DFT results

compound; case; method; remark; Ga 1s binding energy shift in the initial-state approximation, relative to the Ga mean in the pristine film [eV]; initial-state ΔBE(Ga 1s) vs. the same atom without the defect [eV]
a-InGaZnO (In:Ga:Zn = 2:3:1); "Ga atom (bonded to 4 O; 2.58 Å from the defect) at interstitial H (charge -1; as a hydroxyl; nearest metals Ga at 2.5 Å, Ga at 2.6 Å, Ga at 2.6 Å, In at 2.9 Å and In at 2.9 Å)"; DFT-r2SCAN; "not checked against measurements; a learned potential made the glass; it may ionize in a larger cell; metals trap two of the electrons, and in HSE06 such forms are almost never as stable as charge +1; without the cell's charged background, about 0.2 eV higher per unit of positive charge; with the core hole its sign may differ"; -0.08; 0.02